Simulation summary

Q: What does DFT (r2SCAN) give for RbBiHgF6 (P312)?
A: The rubidium electric field gradient (V_zz) is 0.39 ×10²¹ V/m², the EFG asymmetry (Rb) is 0.00, the Rb quadrupolar coupling constant C_Q (absolute value) is 1.27 MHz, the highest Rb NQR frequency is 0.633 MHz, the bismuth electric field gradient (V_zz) is 10.9 ×10²¹ V/m² and the EFG asymmetry (Bi) is 0.00.

Task: estimate the DFT (r2SCAN) result for AgBO2 (C2/m).
Answer: silver electric field gradient (V_zz) -14.1 ×10²¹ V/m², EFG asymmetry (Ag) 0.91, boron electric field gradient (V_zz) 0.085 ×10²¹ V/m², EFG asymmetry (B) 0.36, B quadrupolar coupling constant C_Q (absolute value) 0.083 MHz and highest B NQR frequency 0.043 MHz

Task: estimate the r2SCAN+U result for Cs2Rb3PuO6 (C2/m).
Answer: cesium electric field gradient (V_zz) 19.6 ×10²¹ V/m², EFG asymmetry (Cs) 0.10, Cs quadrupolar coupling constant C_Q (absolute value) 1.62 MHz and highest Cs NQR frequency 0.347 MHz

Task: estimate the r2SCAN+U+rVV10 result for Fe(H2PO4)2·2H2O (P21/c).
Answer: iron electric field gradient (V_zz) 19.4 ×10²¹ V/m², EFG asymmetry (Fe) 0.14, phosphorus electric field gradient (V_zz) 3.19 ×10²¹ V/m² and EFG asymmetry (P) 0.93

Q: What does DFT (r2SCAN) give for Ti10CoSnSb4 (I422)?
A: The antimony electric field gradient (V_zz) is 12.9 ×10²¹ V/m², the EFG asymmetry (Sb) is 0.70, the Sb quadrupolar coupling constant C_Q (absolute value) is 170 MHz and the highest Sb NQR frequency is 47.3 MHz.

Q: What does r2SCAN+U give for LiTlNpBr5 (C2/c)?
A: The lithium electric field gradient (V_zz) is 0.026 ×10²¹ V/m², the EFG asymmetry (Li) is 0.40, the Li quadrupolar coupling constant C_Q (absolute value) is 0.025 MHz, the highest Li NQR frequency is 0.013 MHz, the thallium electric field gradient (V_zz) is 14.1 ×10²¹ V/m² and the EFG asymmetry (Tl) is 0.25.

Q: What does DFT (r2SCAN) give for KNa2AlO3 (Pnma)?
A: The potassium electric field gradient (V_zz) is -4.73 ×10²¹ V/m², the EFG asymmetry (K) is 0.17, the K quadrupolar coupling constant C_Q (absolute value) is 6.89 MHz, the highest K NQR frequency is 3.46 MHz, the sodium electric field gradient (V_zz) is 1.04 ×10²¹ V/m² and the EFG asymmetry (Na) is 0.36.

Task: estimate the DFT (r2SCAN) result for Ca2MgPd4As3 (P-4m2).
Answer: calcium electric field gradient (V_zz) 1.05 ×10²¹ V/m², EFG asymmetry (Ca) 0.84, Ca quadrupolar coupling constant C_Q (absolute value) 1.04 MHz, highest Ca NQR frequency 0.206 MHz and magnesium electric field gradient (V_zz) -0.02 ×10²¹ V/m²